Computed values

| Compound | Case | Theory | Remark | Result |
|---|---|---|---|---|
| N vacancy near the Si₃N₄/polar-Al₀.₂₅Ga₀.₇₅N interfaces | 3.7 Å into the amorphous Si3N4 from interface 2, the N face, (000-1), of Al0.25Ga0.75N against Si3N4, at a site bonded to 3 Si | HISS | one site in one model; includes a wider rearrangement of the stack; the carrier is trapped on other atoms nearby; the defect moves or rebonds away from this site; not converged with the cell's size; the same calculation in HSE06 missed its lab check | E(+3/0) − E_V, with E_V of Al₀.₂₅Ga₀.₇₅N 2.02 eV |
| oxygen vacancy near the Al₂O₃/Al₀.₂₅Ga₀.₇₅N(0001) interface | 1.1 Å into the amorphous Al2O3 from interface 2, the N face, (000-1), of Al0.25Ga0.75N against Al2O3, at a site bonded to 3 Al | HSE06 | one site in one model; a metastable level; a nearby site is lower; a lower state of another sort isn't counted; the defect moves or rebonds away from this site; a lower structure may be missing; this method missed its lab check | E(+2/+1) − E_V, with E_V of Al₀.₂₅Ga₀.₇₅N 1.93 eV; depth of the (+2/+1) level below the Al₀.₂₅Ga₀.₇₅N conduction band minimum 1.78 eV; E(+2/+1) − E_V, with E_V of amorphous Al₂O₃ 2.87 eV; E_c − E(+2/+1), amorphous Al₂O₃ 2.57 eV |